DFT results

orthorhombic FeGaO3 / hybrid DFT (HSE06) / computed band gap Eg 3.66 eV; vs experimental value: band gap = 2.3 eV (approximate value)
Lu2NiMnO6 [P21/c], double counting: following, kelvin: 600 / r2SCAN+DMFT at 600 K / magnetic-ion share of the DMFT DOS at the gap edge where that share is smaller (0 if gapless or if a wide band sets the gap) 51 %
wurtz-stannite Ag2CdSiS4, interstitial H / the study of a defect (r2SCAN, against HSE06's band edges) / formation energy of the defect with the Fermi level at mid-gap, under growth conditions that favour it 1.48 eV
DyAgTe2 [P-421m] / hybrid DFT (HSE06) (remark: 4f moments left out) / net spin moment 0.00 μ_B/atom
LaCd3As3 [Ama2] / hybrid DFT (HSE06) / computed band gap Eg 0.95 eV
Sc3GeTe2 [Fddd, no. 70] / DFT (r2SCAN) / shear modulus 45 GPa / Young's modulus 112 GPa
Ba2Cd(BO3)2 [C2/m] / DFT (r2SCAN) / net spin moment 0.00 μ_B/atom
Ba2Au17 [R-3m, no. 166], spin-paired calculation / r2SCAN+rVV10 / ΔEf -0.30 eV/atom
In2Te2S [Imm2, no. 44] / r2SCAN+rVV10 / ρ 5.25 g/cm^3 / formation energy with respect to competing phases 45 meV/atom / cohesive energy per atom 3.17 eV/atom
Ca2Ge7O16 [P-4b2, no. 117] / PBE0 / ΔEf -2.01 eV/atom
Ca3Ag3Zn8 [Immm, no. 71] / r2SCAN+rVV10 / mean atomic volume 18.5 Å³/atom
BiSb2Te3 [P-3m1] / DFT (r2SCAN) / ΔEf -0.11 eV/atom
NiSeO3 [Pnma] / r2SCAN+U / mean atomic volume 11.0 Å³/atom
Zr7Pd16Ga8Sb [Fm-3m, no. 225] / DFT-PBEsol / mean atomic volume 16.3 Å³/atom
(100)-oriented HfGa surface [Pbcm, no. 57] / RPBE / energy of oxygen adsorption with the revised Perdew–Burke–Ernzerhof (RPBE) functional -1.24 eV / RPBE-calculated adsorption energy E_ads for CO -1.50 eV / O adsorption energy minus CO adsorption energy (RPBE) 0.26 eV
Na2Mn3O7 [P-1, no. 2] / hybrid DFT (HSE06) (remark: the magnetic order is undecided) / maximum local moment m_max 2.54 Bohr magnetons / magnetisation μ0M 0.00 T